Simulation summary

Within r2SCAN, magnesium solute at the Σ3[1-10](112) symmetrical tilt grain boundary in body-centered cubic tungsten (one solute atom per 0.74 nm²) (remark: only its sign was checked against measurements) is found to have a solute-induced change in the work of separation per solute atom in the Rice-Wang model, solute staying where cleavage leaves it (negative = embrittling) of -1.70 eV and a change in ideal work of separation per area, solute remaining where cleavage leaves it of -0.37 J m⁻².

substitutional carbon (C_O) near the interface in an amorphous Al2O3-on-InGa3Zn2O8 stack, both layers amorphous (1.0 Å into the amorphous InGa3Zn2O8 from interface 1) was studied in HSE06 (remark: one site in one model; one charge is only metastable; the glass itself may hold the carrier; a nearby site is lower; a lower state of another sort isn't counted; includes a wider rearrangement of the stack; an unsure charge correction; this method missed its lab check), where its defect level (+6/+4) above E_V of a-InGa3Zn2O8 equals 3.44 eV.

a single Mn adatom on diamond(111):H with every top C atom bearing one H was studied in r²SCAN+rVV10, where its shortest distance to an H atom at the most stable adsorption site equals 3.16 Å, its adatom height at the lowest-energy site, relative to the outermost atom of the clean surface equals 2.82 Å, its Bader charge at the lowest-energy site equals 0.04 e and its adatom spin moment magnitude (Hirshfeld) at the preferred adsorption site equals 5.02 Bohr magnetons.

One Ar atom in Y2Si2O7 glass (at one cell's bottleneck, in a ring of 3 Y, 3 Si and 6 O atoms, centred 1.81 Å from the nearest atom of the undisturbed glass, closest contact Ar to O 2.54 Å) was studied in r²SCAN on r²SCAN+rVV10 geometries (remark: not checked against measurements; a learned potential made the glass; bonds of the glass change), where its percolation barrier for permeation through the glass, measured from the free gas equals 4.32 eV and its diffusion activation energy E_D (maximum along the most favourable pathway through the glass, measured from the most stable site) equals 3.74 eV.

Within LAK on r²SCAN geometries, an O atom (bonded to 4 Zn at 2.01 to 2.11 Å) in a-In-Zn-O (cation ratio In:Zn = 1:5) (defect-free, quenched sample 6) (remark: such values missed their lab check; a learned potential made the glass) is found to have a ¹⁷O quadrupole coupling C_Q (eQV_zz/h) of 2.55 MHz.

Within LAK on r²SCAN geometries, a Ga atom (neighbours O at 1.80, 1.83, 1.85 and 1.86 Å; nearest metal Ga at 3.12 Å; 4.22 Å from the defect) at an O vacancy holding one H (charge 0; as H on metal; the missing O was bonded to 3 Ga and 1 Zn; nearest metals Ga at 1.6 Å, Ga at 1.9 Å, Ga at 2.0 Å, Zn at 2.6 Å and Ga at 3.5 Å) in a-Ga-Zn-O (cation ratio Ga:Zn = 5:1) (remark: not checked against measurements; a learned potential made the glass; the isotropic part lacks core polarization; this form is never the stable one in HSE06) is found to have an isotropic component of the ⁶⁹Ga hyperfine coupling tensor of 99.0 MHz, a principal ⁶⁹Ga hyperfine coupling constant of smallest magnitude of 96.0 MHz, a ⁶⁹Ga hyperfine principal value (intermediate in magnitude) of 96.0 MHz and a largest-magnitude principal value of the ⁶⁹Ga hyperfine tensor of 105 MHz.

Interstitial helium (He(i)) diffusion in tungsten monocarbide (No. 187) (in the fastest direction, along [001]) was studied in r²SCAN+rVV10 + harmonic transition-state theory on rescaled r²SCAN geometries and vibrations (remark: not checked against measurements), where its log10 of the diffusion coefficient in m²/s at 100 °C equals -22.9, its log10 of the diffusion coefficient in m²/s at 400 °C equals -15.5, its log10 of the diffusion coefficient in m²/s at 800 °C equals -12.0, its activation energy for diffusion from the Arrhenius slope at 400 °C equals 1.23 eV and its log₁₀[D₀/(m² s⁻¹)] at 400 °C equals -6.3.

Within LDA, wurtzite GaN with Lu on 33.3% of the cation sites ((0001) film at -1% biaxial strain, one quasi-random Ga32Lu16N48 cell, lowest unconstrained path found for polarization reversal in 48 formula units) (remark: not checked against measurements) is found to have a polarization reversal barrier of 79.9 meV per formula unit.

interstitial oxygen just below the aluminum-terminated (100) surface of RuAl (the most weakly bound atom of an adsorbed layer of 5.6 O atoms/nm² (4 per cell), with the others left on the surface, most stable site up to 2.15 Å deep) was studied in r²SCAN+rVV10 on rescaled rev-vdW-DF2 geometries (remark: the same calculation in rev-vdW-DF2 missed its lab check on pure metals; metastable, as a structure with another adatom moved lies lower), where its energy difference ΔE with respect to O at the surface adsorption site equals 3.13 eV.

Within r²SCAN + Kubo-Greenwood on PBEsol geometries, random substitution of ruthenium by indium in elemental ruthenium (No. 194) (12.0 per 100 lattice sites, atoms at rest, averaged over directions) is found to have a residual resistivity ρ_0 of 78.8 μΩ·cm and a ρ_res/c (c = defect concentration) of 6.6 μΩ cm per % of sites.

Within r²SCAN on r²SCAN+rVV10 geometries, an unsupported (001) nanosheet comprising 4 cationic layers of orthorhombic Pca21-HfO2 (polar axis c, 1×2 cell, with 1 × (O²⁻ added on the positive face and O²⁻ taken off on the negative face) per 52 Å² cell) (remark: not checked against measurements; it may have no barrier to the lower form; rough, as the bare film leaves this phase; only metastable) is found to have a ΔE per added surface charge pair vs. the bare slab (ΔE < 0 is favorable) of 3.007 eV.

Within r2SCAN, a Zr(Nb) center in niobium disilicide (No. 180) (rich limits set by the pure elements or spontaneous vacancies, ignoring other compounds) (remark: not checked against measurements) is found to have a heat of solution of bulk zirconium at the Nb-rich limit of 0.18 eV and a heat of solution of bulk zirconium at the Si-rich limit of -1.42 eV.

A Br atom (in Br3Ti; bonded to Ti) of reacted TiBr4 (split into Br3Ti (on Ir and O) and Br (on Ir)) on (2×2) phase of fcc-site O on Ir(111) at 1/4 ML coverage (coverage 0.98 per nm²) was studied in RPBE ΔSCF on r²SCAN+rVV10 geometries (remark: not checked against measurements; other products may be lower), where its ΔBE(Br 3d5/2) vs. Br bonded to Ti in TiBr4(g) (adsorbate-free surface work function Φ added) equals -2.39 eV.

Within r²SCAN on r²SCAN+rVV10 geometries, a C atom (bonded to 2 H, O and C) of intact adsorbed EtOH on α-Al2O3(1-102) after hydroxylation, with 4.1 OH/nm² in terminal and 4.1 OH/nm² in bridging positions (coverage 0.82 per nm²) is found to have a C Bader charge (ground state) of 0.43 e, a q_Bader(C) with the core hole (hole charge included) of -0.63 e and a number of electrons gained by the adsorbate on core-hole formation from Bader analysis, which overestimates the charge transfer of 0.13.

Within RPBE, Ru diffusion along the Σ5(310)[001] STGB in fcc Rh (remark: the same calculation in r2SCAN missed its lab check; may depend on the cell's width) is found to have an E_m(Ru_i) along [1-30], interstitial or interstitialcy of 0.48 eV.

Within r²SCAN+rVV10, FE Hf0.5Zr0.5O2(111) (Pca2_1) between (111)-oriented rhodium plates with no voltage across them (6 cation planes thick, ordered alloy, fcc Rh strained to fit the film, abrupt single-domain model, polarization counted from cubic fluorite, polarized from bottom to top, with one O vacancy just under cation plane 3 from the bottom (by its place in the cubic fluorite), on a site that is threefold in the bulk, one per 45 Å², neutral cell, planes counted from the interface that the polarization points away from) (remark: not checked against measurements; the defect may be spread over several sites) is found to have a defect-induced band shift in cation layer 1 with respect to the Fermi level of -0.23 eV, a defect-induced band shift in cation layer 2 with respect to the Fermi level of -0.32 eV, a defect-induced band shift in cation layer 3 with respect to the Fermi level of -0.29 eV, a defect-induced band shift in cation layer 4 with respect to the Fermi level of -0.24 eV, a defect-induced band shift in cation layer 5 with respect to the Fermi level of -0.12 eV and a defect-induced band shift in cation layer 6 with respect to the Fermi level of -0.03 eV.

Within r2SCAN, Ag migration by the vacancy mechanism in VN (P-6m2) (on V's site, paired with a vacancy of V) (remark: not checked against measurements; a structure wasn't relaxed in its final electronic state; activation energies built on it missed their lab check) is found to have a migration barrier within the (001) plane of 2.59 eV, an upper-bound activation energy for migration in three dimensions of 2.85 eV and a highest saddle-point energy for solute jumps, relative to the most stable solute–vacancy pair of 1.63 eV.

Within r²SCAN-D4/SMD//B3LYP-D4, aqueous-phase scission of the aluminum–oxygen bond in AlCl2(H2O)-OAl(OH)2(H2O) (a molecular model for Al2O3) by the HF2⁻ ion (3 further explicit waters, etchant at 1 mol/L, a path on which the metal first binds the new group) (remark: this method missed its lab check; the metal has fewer neighbors than in many solids, so may react far more easily than its film; the metal may hold too few waters; ωB97M-V's barriers on metals are below measured ones; forms with a further bridge, which can be much lower, were left out) is found to have a ΔG‡(25 °C, largest rise from reactants or any earlier minimum) of 31.5 kJ/mol and a log10 of the Eyring rate constant per bond (s⁻¹) at 25 °C and 1 M etchant of 7.3.

Within r2SCAN, Cl interstitial defect in a low-density amorphous InGaZnO4 network (4.75 g cm⁻³) (charge -1, as a chloride ion, with Cl bonded to Zn at 2.42 Å, In at 2.66 Å) (remark: a learned potential made the glass) is found to have a highest defect-mode frequency in the harmonic, fixed-host approximation of 192 cm-1 and a q_Bader of that Cl of -0.67 e.

Within r²SCAN+rVV10//rev-vdW-DF2, the reaction CHCCHCHCHC* → CCHCHCHC* + CH* on Pt(111) (remark: not checked against measurements) is found to have a reaction energy for separately adsorbed reactants and products of -0.69 eV.

Within r2SCAN, a Zn atom (bonded to 3 O; to 4 O without the defect; 3.42 Å from the defect) at an O vacancy with one H 3.6 Å away (charge -1; as H on metal; the missing O was bonded to 1 In and 3 Zn; the metals nearest to the vacant site are In at 2.0 Å, Zn at 2.1 Å, In at 2.4 Å, In at 2.6 Å and Zn at 3.1 Å) in a-In-Zn-O (cation ratio In:Zn = 1:1) (remark: such values missed their lab check; a learned potential made the glass; it may ionize in a larger cell; metals trap two of the electrons, and in HSE06 such forms are almost never as stable as charge +1) is found to have a ⁶⁷Zn quadrupole coupling C_Q (eQV_zz/h) of 50.7 MHz and a quadrupole asymmetry parameter η of 0.52.

a 4-atom Mg cluster on bare CoSi2(111), ending in a Si-Co-Si trilayer (lowest heaped or upright form) was studied in r²SCAN+rVV10, where its minimum Mg–Mg distance within the cluster equals 3.12 Å, its minimum distance to surface Si atoms equals 2.60 Å, its overall charge state of the cluster from Bader charge analysis equals 3.95 e, its Hirshfeld-partitioned net spin moment on the supported cluster equals 0.4 Bohr magnetons and its adhesion energy from a single-point free-cluster reference at the supported geometry (positive if bound) equals 8.29 eV.

Within HSE06, Ni on Sn's site in rutile SnO2 (P42/mnm) (net spin 1 μB at charge +1 and 0 μB at charge 0) (remark: such barriers missed their lab check, and real ones can be far lower) is found to have an electron capture barrier E_b (classical, CCD, initial charge state q = +1) of 0.47 eV and a classical activation energy for hole capture at charge 0, from the CC diagram of 0.10 eV.

Within LAK on r²SCAN geometries, an O atom (bonded to 1 Ga and 2 Zn at 1.86 to 1.94 Å) in a-Ga-Zn-O (cation ratio Ga:Zn = 1:2) (defect-free, quenched sample 7) (remark: such values missed their lab check; a learned potential made the glass) is found to have a ¹⁷O quadrupole coupling C_Q (eQV_zz/h) of 4.65 MHz.

The Sc(Hf)–La(Zr) center in ordered Hf0.5Zr0.5O2 (No. 7) (polar orthorhombic phase, Hf and Zr in alternate (001) planes, charge 0, atom: O with 1 O at 1.49 Å, 1 Sc at 2.14 Å, 1 Zr at 2.15 Å and 1 La at 2.55 Å, 2.1 Å from the defect) was studied in r2SCAN, where its net Bader charge on O in the ground state equals -0.74 e and its Δq_Bader(O) relative to the pristine bulk equals 0.58 e.

N on Ge's site next to interstitial O in diamond-cubic Ge (Fd-3m) (at the measured lattice, charge 0, spin 1/2, about C1 symmetry, nucleus: Ge with 4 Ge at 2.44 to 2.45 Å, 2.45 Å from the atom with the most spin) was studied in r²SCAN on HSE06 geometries (remark: rough, as it's sensitive to the k-mesh; the isotropic part lacks core polarization), where its isotropic ⁷³Ge hyperfine constant equals -4.02 MHz and its ⁷³Ge axial hyperfine parameter b (defined by A∥ = a + 2b) equals -2.02 MHz.

Within LAK on r²SCAN geometries, a Zn atom (bonded to 5 O; 3.77 Å from the defect) at an O vacancy with one H 3.7 Å away (charge +1; as H on metal; the missing O was bonded to 3 In and 1 Zn; the metals nearest to the vacant site are Zn at 1.6 Å, In at 2.1 Å, In at 2.6 Å, Zn at 3.0 Å and In at 3.0 Å) in amorphous 5:1:3 indium-gallium-zinc oxide (remark: such values missed their lab check; a learned potential made the glass) is found to have a ⁶⁷Zn quadrupole coupling C_Q (eQV_zz/h) of 17.4 MHz.

Within r2SCAN, an In atom (bonded to 6 O; 3.50 Å from the defect) at interstitial H (charge +1; as a hydroxyl; nearest metals In at 2.4 Å, In at 2.4 Å, In at 2.5 Å, In at 2.7 Å and In at 3.5 Å) in In2O3 in the amorphous phase (remark: such values missed their lab check, which had only other elements; a learned potential made the glass; the structure isn't a minimum in HSE06) is found to have a quadrupole coupling constant C_Q of ¹¹⁵In of -103 MHz and a quadrupole asymmetry parameter η of 0.59.

Within HSE06, a N(O) center in hexagonal lanthanum(III) oxide (No. 164) (net spin 0 μB at charge +5 and 1 μB at charge +4) (remark: an unsure charge correction) is found to have a total mass-weighted distortion ΔQ (+5/+4) of 3.76 amu^½ Å and a maximum atomic displacement between charge states +5 and +4 of 0.19 Å.

Within harmonic transition-state theory on rev-vdW-DF2, the surface reaction SiH2Cl_ads → SiH2_ads + Cl_ads on Ti5Si3(0001), Si/Ti termination (remark: this method missed its lab check on barriers; the program warned about an electronic state; the barrier may be too low, as DFT didn't follow the whole path) is found to have a 200 °C forward rate constant, log10(k/s⁻¹) of 8.4, a 300 °C forward rate constant, log10(k/s⁻¹) of 9.1, a 400 °C forward rate constant, log10(k/s⁻¹) of 9.7 and a 300 °C reverse rate constant per site at unit coverages, log10(k/s⁻¹) of 0.0.

Within r2SCAN, the Mg(Ti)–F(O) center in rutile (titanium(IV) oxide) (charge -1) is found to have a Bader effective charge of an individual O atom at a distance of 2.1 Å from the defect center of -1.19 e, an average partial charge from Bader analysis of 2 oxygen atoms 2.3 Å away from the defect center of -1.17 e, a Bader effective charge of an individual O atom at a distance of 2.4 Å from the defect center of -1.18 e, a Bader effective charge of an individual Ti atom at a distance of 2.4 Å from the defect center of 2.33 e, a Bader effective charge of an individual Ti atom at a distance of 2.9 Å from the defect center of 2.33 e and an average partial charge from Bader analysis of 5 oxygen atoms 3.0 Å away from the defect center of -1.18 e.

A Si atom (bonded to 1 O at 1.59 Å and 2 Si at 2.27 to 2.28 Å; 0.0 Å from the defect's centre; 1.0 Å into the Si from the Si/SiO2 interface at the channel's upper face) at a Si dangling bond (backed by two Si and one O) (charge +1; 1.0 Å into the Si from the Si/SiO2 interface at the channel's upper face) in a stack of Al2O3/SiO2 on a (001)-oriented silicon substrate was studied in HSE06 (remark: one small model of the interface), where its ground-state intrinsic atomic orbital charge q_IAO of Si equals 0.85 e.